Formula & Space group & Method & Debye temperature Θ_D from the average sound velocity [K] \\
\hline
HgSbAs & P3m1 & PBEsol & 160.3 \\
GaSc4InN6 & P3m1 & PBEsol & 721.5 \\
Sc4FeRu3In4 & Imm2 & r²SCAN & 368.9 \\
InAuPd2 & P4/mmm & r²SCAN & 272.7 \\